First-principles data

We ran DFT-PBE on a neutral vacancy on the Cu sublattice in 2H delafossite copper(I) aluminate (supercell of 32 atoms) and found that its mean outward displacement of first-shell atoms from the defect site is 0.049 Å and its displacement d_max of the most displaced host atom is 0.049 Å.
We ran DFT-PBE on a hexagonal YAuGe(11-20) slab (space group P63mc, hexagonal) (film 8.9 angstroms in thickness) (remark: doubtful) and found that its density of states within about 0.2 eV of the Fermi energy is 0.282 states/eV per atom.
We ran PBE+D3(BJ) on a rhombohedral ordered KCl0.5Br0.5(11-20) slab (space group R-3m, rhombohedral) (film 9.0 angstroms in thickness) (remark: doubtful: it includes the strain energy of another functional's geometry) and found that its surface energy γ is 0.34 J/m^2.
We ran DFT-PBE on an orthorhombic TiFeB2(100) slab (space group Pmn21, orthorhombic) (film 4.5 angstroms in thickness) (remark: not the ground state) and found that its work function φ is 4.13 eV.
We ran optB88-vdW on a hexagonal MgYAg(10-10) slab (space group P-62m, hexagonal) (film 6.5 angstroms in thickness) and found that its work function φ is 2.67 eV.
We ran DFT (r2SCAN) on the (10-10) surface of Cd5MgS5Se (space group P31m) (18.6 Å film) and found that its electron affinity χ is 4.22 eV.
When an orthorhombic Ga2BAs3(100) slab (space group Imm2, orthorhombic) (film 7.6 angstroms in thickness) is calculated with DFT-PBE, the electron affinity χ is 4.34 eV.
When the (010) surface of TiAl2 (space group Cmmm) (18.2 Å film) is calculated with DFT-PBE, the work function φ is 4.25 eV.
We ran DFT (r2SCAN) on Ga substituting for Si (site 2 of 4) in Zr2TiPdSi4 (space group Pm) (25% Ga) and found that its density of states within about 0.4 eV of the Fermi energy is 0.522 states/eV per atom.
We ran DFT (LDA) on hexagonal tungsten mononitride (WN) (space group P63mc, hexagonal) (remark: doubtful) and found that its c is 6.326 Å, its mean NN distance is 1.966 Å and its minimum nearest-neighbour distance is 1.966 Å.
Experimentally, FeCo2Ge (Fm-3m) has a = 5.743 Å. When L21 FeCo2Ge is calculated with DFT-PBEsol, the cell parameter a is 5.666 Å, the mass per unit volume is 8.998 g cm⁻³, the mean NN distance is 2.453 Å and the minimum nearest-neighbour distance is 2.453 Å.
When a substitutional F impurity at the N site in titanium mononitride (TiN) (sublattice concentration 1/16) is calculated with DFT-PBEsol, the density of states within about 0.4 eV of the Fermi energy is 0.402 states/eV per atom.